Calculated properties

[HSE06 (relaxed in HSE06) + transition-state theory with r2SCAN prefactors] interstitial hydrogen in amorphous InGaZnO4, N = 168 atoms, sample 4 (remark: a learned potential made the glass; the activation energy is too high, to judge by measurements): log10 of the defect diffusion coefficient in cm²/s for charge state +1 at 100 °C = -18.7, log10 of the defect diffusion coefficient in cm²/s for charge state +1 at 200 °C = -15.0, log10 of the defect diffusion coefficient in cm²/s for charge state +1 at 300 °C = -12.4, log10 of the defect diffusion coefficient in cm²/s for charge state +1 at 400 °C = -10.7